DFT results

HSE06 gives TbCsS$_{2}$ (P6$_{3}$/mmc) (remark: 4f levels left out) a theoretical electronic band gap of 3.10 eV. HSE06 gives Ca3AlSb3 (Pnma) a theoretical electronic band gap of 0.76 eV. When it is measured, the band gap is 0.65 eV. DD-r2SCANH with spin-orbit coupling gives argutite (GeO$_{2}$) a theoretical electronic band gap of 4.88 eV. When it is measured, the band gap is 4.68 eV (rutile). HSE06+D3 gives InSeCl (Pmmn) a theoretical electronic band gap of 1.67 eV.